First-principles data

## Ta5Cu4Ge4 (tantalum copper germanide) (No. 87), (101) face, 3.4 Å thin film
DFT-r2SCAN results
density of states within about 0.2 eV of the Fermi level: 0.729 states/eV per atom

## KPtF6 (R-3), (11-20) surface, 11.2 Å film
N12 results
remark: doubtful: it includes the strain energy of another functional's geometry
surface energy: 0.02 J/m²

## La8AgCu2 (C2/m)
HISS results
calculated band gap: 0.00 eV

## CdSiAs2 (P-4m2), B substituting for Si, 1 in 8
DFT (LDA) results
remark: doubtful: it includes the strain energy of another functional's geometry
substitution energy: 1.07 eV

## Ga2CuAsSe2 (No. 36), (100) face, 11.9 Å thin film
DFT-r2SCAN results
ionization energy: 4.69 eV

## Rh2CoAl intermetallic (No. 156), (11-20) face, 4.0 Å thin film
DFT-HSE06 results
magnetic moment: 0.92 μB per atom

## Pd3Bi2MnO8 (palladium bismuth manganese oxide) (No. 2), substitutional Sb impurity at the Bi site, on 1 of 4 sublattice sites
r²SCAN+rVV10 results
density of states within about 0.4 eV of the Fermi level: 0.157 states/eV per atom
spin polarisation near the Fermi level: 20.00 %
net spin moment of the cell: 6.025 μB
largest spin moment on one atom: 2.804 μB

## Y2ScRh3 intermetallic (No. 65), (010) face, 14.1 Å thin film
HISS results
calculated band gap: 0.00 eV